DFT results

r²SCAN+rVV10 with HSE06 band edges predicts that I substituting for Se in InGeSe (R-3m) (Δμ at the growth limit of lowest defect ΔHf) has a formation energy with Fermi level in mid gap of 0.73 eV.
r²SCAN+U gives a (100)-oriented surface of ZnMn2F6 (P4_2/mnm) (top layer 3 F, then ZnMn2) a moment within spheres of topmost atoms (Mn) of 4.13 μB.